Simulation summary

Crystal & Symmetry & Case & Method & Remark & Result & lab value \\
\hline
hexagonal SrCuSb & P6$_3$/mmc & substitutional Ge on the Sb site, substituted fraction x = 1/8 & LAK & doubtful: it includes the strain energy of another functional's geometry & energy of substitution 1.00 eV & - \\
orthorhombic ordered TiSi$_{0.5}$Ge$_{0.5}$ & Pmmm & substitutional In on the Si site, substituted fraction x = 1/8 & DFT (LDA) & - & density of electronic states g(E) within roughly 0.4 eV on either side of the Fermi level 0.647 states/eV per atom & - \\
Mg4ZnO5 & C2/m & (100) surface, 12.9 Å film & rigid-ion Morse (force field) & - & specific surface energy 2.87 J m⁻² & - \\
monoclinic Au$_3$In$_2$Sb & C2/m & (010) face, film thickness 5.2 Å & DFT-PBEsol & - & avg. NN distance r$_{NN}$ 2.827 angstrom; distance between the top and bottom atomic planes of the slab 3.092 angstrom; minimum distance between any two atoms 2.815 angstrom & - \\
lacunar spinel GaNb$_4$Se$_8$ & - & neutral native Ga interstitial, 26-atom supercell & DFT-PBEsol & - & max. displacement of host atoms 0.293 angstrom & - \\
SnS & Pnma & (010) surface, 4.0 Å film & PET-MAD-S 1.6 (machine-learned potential) & - & specific surface energy 0.30 J m⁻² & - \\
hexagonal diamond Si & P63/mmc & - & WC & - & VRH shear modulus G 59.12 GPa; Hill Young's modulus E$_H$ 145.8 GPa; stiffness matrix element C11 181.0 GPa; stiffness matrix element C12 52.77 GPa; stiffness matrix element C13 36.83 GPa; stiffness matrix element C33 206.5 GPa & Si (Fd-3m): shear modulus 64 GPa (300 K), Young's modulus 163 GPa (single crystal, listed for {111} crack plane) \\
monoclinic Ni$_3$IrSi$_4$ & Pm & substitutional Ga on the Si site (site 4 of 4), substituted fraction x = 1/16 & PET-MAD-S 1.6 (machine-learned potential) & - & energy of substitution 0.31 eV & - \\
Au2In3Sn & R3m & Bi substituting for Sn, 1 in 4 & DFT-PBEsol & - & energy of substitution 0.41 eV & - \\
monoclinic titanium orthosilicate & P2/c & (001) face, film thickness 8.9 Å & DFT-r2SCAN & - & electron affinity (EA) 4.15 eV & - \\
brannerite-type CdV2O6 & C2/m & (010) surface, 7.1 Å film & DFT-PBEsol & - & electron affinity (EA) 4.75 eV & - \\
tetragonal KLiZnS$_2$ & I$\bar{4}$m2 & - & DFT-PBEsol & - & E$_{form}$ -1.15 eV per atom & - \\
hexagonal Mn$_3$Ga & P$\bar{6}$m2 & - & PET-OMat-S (machine-learned potential) & - & volume 11.8 Å³/atom & - \\
PdNb2S6 & C2/m & sheet, 2 layers & r²SCAN+D3(BJ) & - & electron work function 5.70 eV & - \\
monoclinic tungsten sulfoselenide & C2/m & - & rev-vdW-DF2 & - & E$_{form}$ -0.78 eV per atom & - \\
Pt2STe2Se & P3m1 & - & DFT (LDA) & - & density of electronic states g(E) within roughly 0.4 eV on either side of the Fermi level 0.304 states/eV per atom & - \\